{"compound": "bare W(110) slab", "system": "reaction HfCl4 → HfCl3* + Cl* at a full inhibitor layer of tris(dimethylamino)(methyl)silane (bound by SiMe(NMe2)3 → SiC5H15N2* + C2H6N*; 1.3 per nm²), at a gas pressure of 10 Pa, in a 1.48 nm² simulation cell", "method": "transition-state theory on optB88-vdW//r2SCAN+rVV10", "remark": "not checked against measurements; a higher saddle may lie on the way; a product has no bond to the surface, and might desorb; from a constrained structure, not a true saddle; other bonds change too; the inhibitors move aside, over an unknown barrier; the top may be a constrained point on the way into the layer; with estimated vibrations", "log10 of the rate constant of the reverse reaction in s⁻¹ at 250 °C": -4.4}
{"compound": "amorphous Al2O3 with 7.2 OH per nm²", "system": "reaction O-H* + Hf(NO3)4 → O-Hf(NO3)3* + HNO3, 1.11 nm² cell, gas at 10 Pa", "method": "transition-state theory on r2SCAN+rVV10", "remark": "this method missed its lab check on sticking probabilities; one patch of a glass that a learned potential made; other bonds change too; the slab has a lower form", "log10 of the rate constant of the reverse reaction in s⁻¹ at 250 °C": 10.7, "log10 of the probability of reaction per gas-surface collision at 250 °C": 0.0}
{"compound": "bare Ru(0001) slab", "system": "reaction Ru(C6H6)(chd) → C12H13Ru* + H* (by C-H scission; Ru(C6H6)(chd) = (benzene)(1,3-cyclohexadiene)ruthenium), at a gas pressure of 10 Pa, in a 1.01 nm² simulation cell", "method": "transition-state theory on rev-vdW-DF2//r2SCAN+rVV10", "remark": "this method missed its lab check on sticking probabilities; crowded by its periodic images", "log10 of the rate constant of the reverse reaction in s⁻¹ at 250 °C": 8.8, "log10 of the probability of reaction per gas-surface collision at 250 °C": 0.0}